Simulation summary

r²SCAN+rVV10 run on In₃BiTe₄ (space group No. 71) finished: mean atoms-in-molecules (AIM) basin volume for Bi = 28.0 Å3, mean atoms-in-molecules (AIM) basin volume for In = 23.9 Å3, mean atoms-in-molecules (AIM) basin volume for Te = 37.0 Å3
r2SCAN run on GaCuF₆ (space group No. 148) finished: mean atoms-in-molecules (AIM) basin volume for Cu = 6.9 Å3, mean atoms-in-molecules (AIM) basin volume for Ga = 6.4 Å3, mean atoms-in-molecules (AIM) basin volume for F = 12.6 Å3